DFT results

At the r2SCAN level, an O atom (bonded to 1 Ga and 2 Zn at 1.80 to 1.92 Å) in amorphous InGaZnO4 of low density (5.24 g/cm³) (defect-free, quenched sample 8) (remark: such values missed their lab check; a learned potential made the glass) shows a quadrupole coupling C_Q of ¹⁷O of -4.33 MHz and a field-gradient asymmetry η of 0.71.